Crystal, Space group, System, Method, Result
ordered LiTa0.5Nb0.5O3, R3, "neutral Vac_{O} center (site 2 of 2), 40 atoms per supercell, pure elements as reference", PBE, defect formation energy 6.13 eV
ordered Si0.5Ge2.5N4, Pm, -, r²SCAN, cell length a 7.966 Å; unit-cell edge length b 3.052 Å; unit-cell edge length c 7.980 Å; lattice angle β of the conventional cell 119.9 degrees